Compound & Symmetry & System & Method & Remark & Result \\
\hline
Cd4AlPTe4 & I-4 & - & r²SCAN+rVV10 & - & volume 32 Å³/atom \\
CoF4 & P2_1/c & - & r²SCAN+U & - & volume 12 Å³/atom \\
Co2Pd & P-3m1 & - & DFT-r2SCAN & - & magnetic moment 1.3 μB/atom \\
La5Ta2O12 & C2/m & (001) surface & DFT-r2SCAN & may be polar & surface energy 0.9 J/m2 \\
ordered ZnSe0.875S0.125 & P-42m & - & a photovoltaic cell's simulation (drift-diffusion, with HSE06's gap and AMSET on r²SCAN's bands) & - & cell efficiency under the laser at 520 nm 61.6 %; fill factor under the laser at 520 nm 84 %; short-circuit current per watt under the laser at 520 nm 394 mA/W; open-circuit voltage under the laser at 520 nm 1.86 V \\
Cd7CoCr22S40 & C2 & - & DFT-r2SCAN & - & shear modulus 35 GPa; Young's modulus 92 GPa \\
Mo5Mn6Si8 & Pnma & - & DFT-r2SCAN & - & volume 13 Å³/atom \\
YPaIr & Pnma & - & DFT-r2SCAN & - & formation energy -0.7 eV/atom \\
NdZr3Ta2 & Pm & no spin & DFT-r2SCAN & - & formation energy 0.1 eV/atom \\
CrNb8VO7 & P4/mmm & double counting: following, bands: pbesol, kelvin: 600 & PBEsol+DMFT at 600 K & - & magnetic ions' share of the states at the poorer edge of the gap by DMFT, taken as 0 if there is no gap or a wide band sets it 0.00 % \\
HfW2O6 & P2_1/c & - & DFT-r2SCAN & - & volume 11 Å³/atom \\
FeMoO3 & P6_3/mmc & - & r²SCAN+U & - & volume 12 Å³/atom \\